First-principles data

[r²SCAN+U] orthorhombic DyFeO3 [Pnma, orthorhombic]: theoretical density = 7.87 g/cm3, formation energy with respect to competing phases = -18 meV/atom; vs experimental value: density = 7.816 g/cm³ (single crystal, X-ray density, X-ray diffraction)